Computed values

Calculations on an orthorhombic SrPbCuO3(100) slab (space group Imm2) (film thickness 5.3 Å) with DFT-PBEsol yield an average nearest-neighbor distance ⟨dNN⟩ of 2.071 angstrom, a film thickness measured between the outermost atomic centers of 3.486 angstrom and a shortest interatomic contact of 1.941 angstrom. Calculations on InGaSb2 (space group Pmn21) with PET-OMat-S (machine-learned potential) yield a cell volume per atom of 33.2 Å³ per atom. With DFT (LDA), we obtain for a sheet of monoclinic TiSnSe4 (space group P2/m) (1-layer slab) a formation energy of -0.64 eV per atom. With r2SCAN+D4, we obtain for Hg2STe (space group R3m) a density of states within about 0.4 eV of the Fermi energy of 0.065 states/eV per atom. With DFT-r2SCAN, we obtain for In_Cu (site 2 of 3) in monoclinic Sn2Cu5Te7 (space group C2) (dopant: In, 20%) a density of states within about 0.4 eV of the Fermi energy of 0.289 states/eV per atom. With PET-OMAD-S (machine-learned potential), we obtain for rhombohedral ScTlSe2 (space group R-3m) a formation energy of -1.25 eV per atom. Calculations on Mo_Ta in cubic TaNbCo6 (space group Fm-3m) (1 in every 4 substituted) with DFT-r2SCAN yield a lattice parameter along the a axis of 7.190 angstrom, an average nearest-neighbor distance at the 12-coordinate dopant site of 2.513 angstrom and an atomic volume change ΔΩ/Ω0 of -0.544 %. With BLYP, we obtain for Hf_W in trigonal WMoN2 (space group P-3m1) (1 in every 9 substituted) a density of states within about 0.4 eV of the Fermi energy of 0.433 states/eV per atom. Calculations on Ta3Zr2NbSn2 (space group Pm) with DFT-PBE yield a formation energy of -0.06 eV per atom. With DFT-PBEsol, we obtain for the (010) surface of Sr3As4 (space group Fdd2) (13.3 Å film) an electron affinity (EA) of 2.78 eV. With non-SCC DFTB+LJ (tight binding), we obtain for a sheet of r-BN (space group R3m) (4 layers) a conduction-band effective mass of 0.54 m₀. With PET-OMat-S (machine-learned potential), we obtain for rhombohedral In5PAs4 (space group R3m) (remark: without LO-TO splitting) an ω_max(Γ) of 294 1/cm. Calculations on the (001) surface plane of cubic HfOS (hafnium oxysulfide) (space group P2_13) (film thickness 11.3 Å) with HSE06@PBE yield an electron affinity (EA) of 2.43 eV. With DFT-PBE, we obtain for the (100) surface plane of tetragonal YB4 (yttrium tetraboride) (space group P4/mbm) (film thickness 3.5 Å) (remark: doubtful: it includes the strain energy of another functional's geometry) a surface energy of 2.15 J m-2. With DFT-PBEsol, we obtain for the (11-20) surface of ZnSnAsSb (space group R3m) (6.4 Å film) a work function φ of 4.89 eV. Calculations on monoclinic Ni3Sn2Sb2 (space group C2/m) with DFT-r2SCAN (remark: doubtful: it includes the strain energy of another functional's geometry) yield a formation energy of -0.12 eV per atom. With rev-vdW-DF2, we obtain for Bi substituting for Ti in HfZrTiN3 (space group P3m1) (1 in 4) (remark: doubtful: it includes the strain energy of another functional's geometry) an energy of substitution of 7.95 eV. Calculations on In substituting for Zn in Mg3ZnS4 (space group P-6m2) (1 in 4) with DFT-r2SCAN (remark: doubtful: the moment doesn't fit the electron count, so bands are partly filled on this k-mesh) yield a theoretical width of the largest electronic gap close to EF of 1.522 eV and a theoretical HOMO-LUMO gap of 0.000 eV. Calculations on a (001) film of AuSn4 (around 10 angstroms thick, outermost tin swapped out for indium) with DFT-r2SCAN yield a density of states within about 0.2 eV of the Fermi energy of 0.391 states/eV per atom. Calculations on a neutral Te-on-Se antisite in CdZnSeTe (space group R3m) (28-atom cell, from the pure elements) with SevenNet-l3i5 (machine-learned potential) yield an E_form of 0.46 eV. With DFT-r2SCAN, we obtain for InGaPSb (space group Pmm2) (remark: doubtful: it includes the strain energy of another functional's geometry) a mixing enthalpy with respect to P-4m2 In2PSb and P-4m2 Ga2PSb of 21.84 meV/atom. As measured, AsI3 (R-3) has a formation enthalpy of -58.2 kJ/mol (D0_5, trigonal, 298 K). With DFT (LDA), we obtain for rhombohedral AsI3 (arsenous iodide) (space group R-3) (remark: doubtful: it includes the strain energy of another functional's geometry) a formation energy of -0.58 eV per atom. With DFT-PBEsol, we obtain for a neutral Pb-on-Ti antisite in tetragonal PbTiO3 (space group P4mm) (30-atom cell) a theoretical width of the largest electronic gap close to EF of 1.726 eV and a theoretical HOMO-LUMO gap of 1.726 eV. Calculations on orthorhombic WGeSi (space group Cmcm) with PET-MAD-S 1.6 (machine-learned potential) yield a cell volume per atom of 14.2 Å³ per atom.